Computed values

| Compound | Space group | System | Functional | Remark | Result |
|---|---|---|---|---|---|
| Sn2TaHf2Se10 | C2/m, monoclinic | two-dimensional structure, 2 ML | r2SCAN+D3(BJ) | doubtful: the cells may differ in a second way, such as a distortion that only some of them made, so their differences needn't come from the stated change | density of states within about 0.2 eV of the Fermi level 0.114 states/eV per atom |
| In2PAs | P3m1, trigonal | neutral As monovacancy (V_As) (site 3 of 4), 48-atom simulation cell | DFT (r2SCAN) | - | mean outward shift of the defect site's first shell of neighbours -0.257 Å; largest shift of a host atom 0.403 Å |
| Fe2CoPtNi2 | P4mm | (110) surface, 5.5 Å film | DFT (PBEsol) | - | net moment 1.56 μB/atom |
| V2TiBaO8 | P-3m1, trigonal | Br at the O position (Br_O) (1-fold site), 1 of 24 replaced | DFT (PBEsol) | doubtful: the cell isn't fully relaxed | net spin moment of the cell 0.757 μB; largest spin moment on one atom 0.200 μB |
| YSi3 | I4/mmm | In substituting for Y (17-fold site), 1 in 8 | PET-OMat-S (machine-learned potential) | - | substitution energy 2.99 eV |
| SnSrO3 | R-3c, rhombohedral | Pb at the Sn position (Pb_Sn), 1 of 8 replaced | DFT (r2SCAN) | - | lattice constant a 5.773 Å; lattice constant c 13.97 Å; mean distance from the doped site to its 6 nearest neighbours 2.146 Å; change in volume per atom 1.338 % |
| PdRh3(110) surface | P4/mmm, tetragonal | 3.8 Å thick | DFT (r2SCAN) | - | mean distance to the nearest neighbour 2.583 Å; distance between the film's outermost nuclei 1.961 Å; shortest distance between two atoms 2.549 Å |
| AlCo2Si2 | P-3m1, trigonal | Zn at the Co position (Zn_Co), 1 of 12 replaced | hybrid DFT (HSE06) | - | substitution energy 1.42 eV |
| Rb3OI | Pm-3m, cubic | Te at the I position (Te_I), 1 of 7 replaced | r2SCAN+D4 | - | substitution energy 0.99 eV |
| Hf2RuGe2 | P4/mbm | neutral Hf vacancy, 30-atom cell | DFT (PBEsol) | - | density of states within about 0.4 eV of the Fermi level 0.481 states/eV per atom |
| Sn3Pd2RuMg3(10-10) surface | P-62m, hexagonal | 6.6 Å thick | DFT (r2SCAN) | - | mean distance to the nearest neighbour 2.715 Å; distance between the film's outermost nuclei 5.009 Å; shortest distance between two atoms 2.667 Å |
| HgAg2SiS4 | Pmn21, orthorhombic | - | MACE-MPA-0 (machine-learned potential) | - | energy of formation -0.35 eV/atom |
| IrSr2O3(100) surface | Immm, orthorhombic | 5.5 Å thick | r2SCAN+D3(BJ) | - | surface energy 1.64 J/m2 |
| Li2MgRuO4 | P2/m | neutral Li interstitial, 32-atom cell, from the pure elements | DFT (r2SCAN) | - | defect formation energy -0.66 eV |
| Co5Pd | P-3m1 | (10-10) surface, 8.8 Å film | DFT (r2SCAN) | - | surface energy 2.18 J/m2 |
| Sn3PdBa3 | P-1, triclinic | - | DFT (PBEsol) | - | lattice constant a 4.878 Å; lattice constant b 6.642 Å; lattice constant c 15.65 Å |